Task: estimate the GW (G0W0 from r2SCAN) result for spinel Mn2ZnO4.
Answer: computed minimum direct band gap 2.44 eV, bandgap calculated with spin–orbit coupling (SOC) 2.35 eV, Z factor at the valence band edge 0.71 and quasiparticle renormalization factor Z at the CBM 0.70
As measured, it has a band gap of 1.7 eV (spinel, p-type).

Q: What does HSE06 give for C15H13FN2O (C2)?
A: The computed minimum direct band gap is 4.10 eV and the bandgap calculated with spin–orbit coupling (SOC) is 3.91 eV.